WCTe (Cmc2$_{1}$, no. 36), 2D slab, 3 layers
functional: DFT-PBEsol
density of electronic states g(E) within roughly 0.2 eV on either side of the Fermi level: 0.530 states/eV per atom

ordered Cd$_{0.5}$Hg$_{0.5}$Te (P3m1, no. 156), (11$\bar{2}$0) facet, 6.9 Å film
functional: DFT-PBE
ionization potential: 5.2 eV

Au$_{2}$In$_{2}$SnSb (Pmm2, no. 25), Ag-for-In substitution (site 1 of 4), 1 in 8
functional: LAK
density of electronic states g(E) within roughly 0.4 eV on either side of the Fermi level: 0.324 states/eV per atom

NaLiGa$_{2}$Te$_{4}$ (I$\bar{4}$, no. 82)
functional: PET-MAD-S 1.6 (machine-learned potential)
formation enthalpy: -0.7 eV atom⁻¹

Mo2SeS3 (Cm), sheet, 2 layers
functional: PET-OMAD-S+D3(BJ) (machine-learned potential)
cleavage energy: 0.9 J/m^2

lonsdaleite-type Sn, (10$\bar{1}$1) facet, 8.8 Å film, hydrogen-capped
functional: DFT (LDA)
EA: 4.0 eV

RhPtO$_{4}$ (Cmmm, no. 65)
functional: DFT-PBE
density of electronic states g(E) within roughly 0.4 eV on either side of the Fermi level: 0.596 states/eV per atom

ordered Ta$_{0.5}$Nb$_{0.5}$ (Pm$\bar{3}$m, no. 221)
functional: DFT-PBE
density of electronic states g(E) within roughly 0.4 eV on either side of the Fermi level: 1.376 states/eV per atom
enthalpy of mixing ΔH$_{mix}$ with respect to pure Im$\bar{3}$m tantalum and Im$\bar{3}$m niobium: -1.454 meV/atom

Ge$_{2}$Si (Pm, no. 6), neutral vacant Si site (site 1 of 4), 24-atom cell, Si-rich
functional: DFT-PBE
defect formation enthalpy ΔH$_{f}$: 2.2 eV

SnSiO4 (Cmmm), (010) surface, 12.9 Å film
functional: HSE06@PBE
theoretical E$_{gap}$: 3.3 eV

Hg$_{3}$Zn$_{2}$SeTe$_{4}$ (R3m, no. 160), (11$\bar{2}$0) facet, 8.8 Å film
functional: r2SCAN+D4
ionization potential: 5.3 eV

SrAgSF (P4/nmm, no. 129), (100) facet, 8.1 Å film
functional: rSCAN
EA: 2.8 eV

ordered Cd$_{0.25}$Zn$_{0.75}$O (P3m1, no. 156), (11$\bar{2}$0) facet, 6.7 Å film
functional: DFT-PBE
surface energy σ: 0.7 J/m^2

LuGe$_{2}$NbO$_{8}$ (I$\bar{4}$m2, no. 119)
functional: SevenNet-l3i5 (machine-learned potential)
bulk modulus B: 188 GPa

Ta2O5 (Cmmm), P substituting for O (site 1 of 3), 20% P
functional: DFT-PBE
total spin magnetic moment of the cell: 0.918 Bohr magnetons
largest atomic spin magnetic moment: 0.390 Bohr magnetons

Mo, thin (111)-oriented layer, about 13 Å thick
functional: WC
theoretical E$_{gap}$: 0.0 eV

NbCr$_{2}$Ga (Ama2, no. 40)
functional: vdW-DF
remark: doubtful: it includes the strain energy of another functional's geometry
formation energy referenced to the Pm$\bar{3}$n phases of Cr$_{3}$Ga and Nb$_{3}$Ga: 59.62 meV/atom

paraguanajuatite (Bi$_{2}$Se$_{3}$), 2D slab, 3 layers
functional: PBE+D3
EA: 5.1 eV

Si$_{7}$C (P$\bar{4}$3m, no. 215)
functional: DFT-PBE
density of electronic states g(E) within roughly 0.4 eV on either side of the Fermi level: 0.086 states/eV per atom

WSSe (P3m1, no. 156), 2D slab, 2 layers
functional: PBE+SOC
ionization potential: 4.5 eV

Li$_{4}$Mg$_{2}$SiGeO$_{8}$ (Pm, no. 6)
functional: DFT-PBEsol
volume: 10 Å³ per atom

Ti$_{3}$Rh$_{5}$ (Pbam, no. 55), Pd-for-Rh substitution (next to 6 Rh and 6 Ti), 10% Pd
functional: PW91
remark: doubtful: the average over energy may be far from the value at the Fermi level itself, and can even change the other way
density of electronic states g(E) within roughly 0.4 eV on either side of the Fermi level: 0.531 states/eV per atom

Cu$_{2}$InAlO$_{4}$ (P$\bar{3}$m1, no. 164)
functional: DFT-PBEsol
formation enthalpy: -1.6 eV atom⁻¹

spinel ZnGa2O4 (Fd-3m)
functional: DFT-PBE
theoretical max. energy gap near E$_{F}$: 2.277 eV
theoretical energy of the lowest unoccupied state relative to the highest occupied state: 2.277 eV

AgInSTe (R3m, no. 160), (11$\bar{2}$0) facet, 5.9 Å film
functional: DFT-PBEsol
density of electronic states g(E) within roughly 0.2 eV on either side of the Fermi level: 0.627 states/eV per atom

Na$_{3}$SbO$_{3}$ (I$\bar{4}$3m, no. 217), neutral Li interstitial defect, 28-atom cell
functional: DFT-PBEsol
largest displacement of a host atom: 0.372 angstrom

Co$_{3}$Al$_{8}$ (C2/m, no. 12), (100) facet, 12.1 Å film
functional: DFT (LDA)
⟨d$_{NN}$⟩: 2.406 angstrom
extent of the slab's atomic coordinates along the surface normal: 11.05 angstrom
shortest nearest-neighbor distance: 2.376 angstrom

TiPdSi2 (Pmc21)
functional: MACE-MPA-0 (machine-learned potential)
remark: without LO-TO splitting
highest phonon wavenumber at q = 0 (without LO–TO splitting): 344 1/cm

NbTiO$_{4}$ (I$\bar{4}$m2, no. 119), (100) facet, 5.9 Å film
functional: DFT-PBEsol
density of electronic states g(E) within roughly 0.2 eV on either side of the Fermi level: 0.374 states/eV per atom
spin polarization ratio near the Fermi energy: 7.97 %
largest atomic spin magnetic moment: 0.033 Bohr magnetons

Hf$_{2}$Au (I4/mmm, no. 139), (001) facet, 11.7 Å film
functional: DFT (LDA)
remark: doubtful: it includes the strain energy of another functional's geometry
surface energy σ: 3.0 J/m^2

Mg5ZnO6 (Cmmm), (010) surface, 12.7 Å film
functional: DFT-HSE06
EA: 1.6 eV

TiTaCoAl$_{3}$ (Amm2, no. 38)
functional: DFT (LDA)
density of electronic states g(E) within roughly 0.2 eV on either side of the Fermi level: 0.455 states/eV per atom